1. Na5Y4Si4O16F [I-4], electrons: r2SCAN with spin–orbit coupling Seebeck coefficient at 600 K and a carrier concentration of 1e+18 cm⁻³ -502 μV/K, Seebeck coefficient at 600 K and a carrier concentration of 1e+19 cm⁻³ -307 μV/K, Seebeck coefficient at 600 K and a carrier concentration of 1e+20 cm⁻³ -131 μV/K
2. SrNiTeO6 [P312, No. 149], CB electrons: HSE06 with spin–orbit coupling Seebeck coefficient at 600 K and a carrier concentration of 1e+18 cm⁻³ -770 μV/K, Seebeck coefficient at 600 K and a carrier concentration of 1e+19 cm⁻³ -572 μV/K, Seebeck coefficient at 600 K and a carrier concentration of 1e+20 cm⁻³ -374 μV/K, Seebeck coefficient at 600 K and a carrier concentration of 1e+21 cm⁻³ -185 μV/K
3. ZnAlPS [R3m, No. 160], CB electrons: r2SCAN with spin–orbit coupling Seebeck coefficient at 600 K and a carrier concentration of 1e+18 cm⁻³ -577 μV/K, Seebeck coefficient at 600 K and a carrier concentration of 1e+19 cm⁻³ -380 μV/K, Seebeck coefficient at 600 K and a carrier concentration of 1e+20 cm⁻³ -193 μV/K, Seebeck coefficient at 600 K and a carrier concentration of 1e+21 cm⁻³ -65 μV/K
4. Sr2SnSe3 [Immm, No. 71], holes: HSE06 with spin–orbit coupling Seebeck coefficient at 600 K and a carrier concentration of 1e+18 cm⁻³ 679 μV/K, Seebeck coefficient at 600 K and a carrier concentration of 1e+19 cm⁻³ 480 μV/K, Seebeck coefficient at 600 K and a carrier concentration of 1e+20 cm⁻³ 282 μV/K, Seebeck coefficient at 600 K and a carrier concentration of 1e+21 cm⁻³ 80 μV/K
5. Ba5OSe4 [I4, No. 79], holes: r2SCAN with spin–orbit coupling Seebeck coefficient at 600 K and a carrier concentration of 1e+18 cm⁻³ 680 μV/K, Seebeck coefficient at 600 K and a carrier concentration of 1e+19 cm⁻³ 482 μV/K, Seebeck coefficient at 600 K and a carrier concentration of 1e+20 cm⁻³ 292 μV/K, Seebeck coefficient at 600 K and a carrier concentration of 1e+21 cm⁻³ 129 μV/K
6. Ba3V4O13 [C2/c, No. 15], holes: r2SCAN with spin–orbit coupling (remark: The holes are so heavy that they may hop rather than move in bands, which the calculation assumes) Seebeck coefficient at 600 K and a carrier concentration of 1e+18 cm⁻³ 778 μV/K, Seebeck coefficient at 600 K and a carrier concentration of 1e+19 cm⁻³ 579 μV/K, Seebeck coefficient at 600 K and a carrier concentration of 1e+20 cm⁻³ 380 μV/K, Seebeck coefficient at 600 K and a carrier concentration of 1e+21 cm⁻³ 174 μV/K
7. Ba3Ge2B6O16 [P-1, No. 2], CB electrons: r2SCAN with spin–orbit coupling Seebeck coefficient at 600 K and a carrier concentration of 1e+18 cm⁻³ -529 μV/K, Seebeck coefficient at 600 K and a carrier concentration of 1e+19 cm⁻³ -333 μV/K, Seebeck coefficient at 600 K and a carrier concentration of 1e+20 cm⁻³ -152 μV/K, Seebeck coefficient at 600 K and a carrier concentration of 1e+21 cm⁻³ -35 μV/K
8. SrNbO2N [Ima2], electrons: HSE06 with spin–orbit coupling Seebeck coefficient at 600 K and a carrier concentration of 1e+18 cm⁻³ -528 μV/K, Seebeck coefficient at 600 K and a carrier concentration of 1e+19 cm⁻³ -332 μV/K, Seebeck coefficient at 600 K and a carrier concentration of 1e+20 cm⁻³ -161 μV/K, Seebeck coefficient at 600 K and a carrier concentration of 1e+21 cm⁻³ -94 μV/K
9. AgTaO(SeO3)2 [Cmcm, No. 63], holes: r2SCAN with spin–orbit coupling (remark: The holes are so heavy that they may hop rather than move in bands, which the calculation assumes) Seebeck coefficient at 600 K and a carrier concentration of 1e+18 cm⁻³ 781 μV/K, Seebeck coefficient at 600 K and a carrier concentration of 1e+19 cm⁻³ 583 μV/K, Seebeck coefficient at 600 K and a carrier concentration of 1e+20 cm⁻³ 384 μV/K, Seebeck coefficient at 600 K and a carrier concentration of 1e+21 cm⁻³ 184 μV/K
10. Sr3La4O9 [Cc, No. 9], holes: r2SCAN with spin–orbit coupling Seebeck coefficient at 600 K and a carrier concentration of 1e+18 cm⁻³ 772 μV/K, Seebeck coefficient at 600 K and a carrier concentration of 1e+19 cm⁻³ 573 μV/K, Seebeck coefficient at 600 K and a carrier concentration of 1e+20 cm⁻³ 375 μV/K, Seebeck coefficient at 600 K and a carrier concentration of 1e+21 cm⁻³ 180 μV/K
11. β-Li2TiO3, CB electrons: r2SCAN with spin–orbit coupling Seebeck coefficient at 600 K and a carrier concentration of 1e+18 cm⁻³ -770 μV/K, Seebeck coefficient at 600 K and a carrier concentration of 1e+19 cm⁻³ -572 μV/K, Seebeck coefficient at 600 K and a carrier concentration of 1e+20 cm⁻³ -375 μV/K, Seebeck coefficient at 600 K and a carrier concentration of 1e+21 cm⁻³ -188 μV/K
12. ScV3O9 [C2/c, No. 15], holes: r2SCAN with spin–orbit coupling (remark: The holes are so heavy that they may hop rather than move in bands, which the calculation assumes) Seebeck coefficient at 600 K and a carrier concentration of 1e+18 cm⁻³ 810 μV/K, Seebeck coefficient at 600 K and a carrier concentration of 1e+19 cm⁻³ 612 μV/K, Seebeck coefficient at 600 K and a carrier concentration of 1e+20 cm⁻³ 414 μV/K, Seebeck coefficient at 600 K and a carrier concentration of 1e+21 cm⁻³ 215 μV/K
13. ordered SrTe0.8Se0.2 [I4/mmm, No. 139], CB electrons: r2SCAN with spin–orbit coupling Seebeck coefficient at 600 K and a carrier concentration of 1e+18 cm⁻³ -571 μV/K, Seebeck coefficient at 600 K and a carrier concentration of 1e+19 cm⁻³ -374 μV/K, Seebeck coefficient at 600 K and a carrier concentration of 1e+20 cm⁻³ -186 μV/K, Seebeck coefficient at 600 K and a carrier concentration of 1e+21 cm⁻³ -55 μV/K
14. GaTe [R3m, No. 160], CB electrons: r2SCAN with spin–orbit coupling (remark: The undoped crystal's own electrons and holes change the coefficient by 10 μV/K or more up to 10¹⁸ per cm³ at 600 K and up to 10¹⁹ at 900 K, and the second set's often at heavier doping and lower temperature too. Those values hang on the gap, and on giving electrons and holes the same relaxation time. r2SCAN usually makes a gap too narrow. HSE06 gives these bands a gap of 0.87 eV) Seebeck coefficient at 600 K and a carrier concentration of 1e+18 cm⁻³ -507 μV/K, Seebeck coefficient at 600 K and a carrier concentration of 1e+19 cm⁻³ -333 μV/K, Seebeck coefficient at 600 K and a carrier concentration of 1e+20 cm⁻³ -153 μV/K, Seebeck coefficient at 600 K and a carrier concentration of 1e+21 cm⁻³ -57 μV/K
15. Ca5ZnO6 [C2/m, No. 12], CB electrons: r2SCAN with spin–orbit coupling Seebeck coefficient at 600 K and a carrier concentration of 1e+18 cm⁻³ -476 μV/K, Seebeck coefficient at 600 K and a carrier concentration of 1e+19 cm⁻³ -281 μV/K, Seebeck coefficient at 600 K and a carrier concentration of 1e+20 cm⁻³ -114 μV/K
16. BaVO2(AsO4) [P2_1/c, No. 14], CB electrons: HSE06 with spin–orbit coupling (remark: The electrons are so heavy that they may hop rather than move in bands, which the calculation assumes) Seebeck coefficient at 600 K and a carrier concentration of 1e+18 cm⁻³ -770 μV/K, Seebeck coefficient at 600 K and a carrier concentration of 1e+19 cm⁻³ -571 μV/K, Seebeck coefficient at 600 K and a carrier concentration of 1e+20 cm⁻³ -372 μV/K, Seebeck coefficient at 600 K and a carrier concentration of 1e+21 cm⁻³ -166 μV/K